Simulation summary

Formula & Space group & Theory & Result \\
\hline
tetragonal Fe$_2$CoMn & P4/mmm & DFT (PBEsol) & average volume per atom 10.8 Å3/atom \\
SnSrRu2O6 & Imm2 & DFT (PBEsol) & ρ$_{calc}$ 7.079 g cm⁻³; mean nearest-neighbor separation 2.053 Å; cell length a 5.520 Å; b 7.635 Å; unit cell dimension c 5.615 Å; mean bond length between the Sn site and its 12 nearest neighbours 2.771 Å \\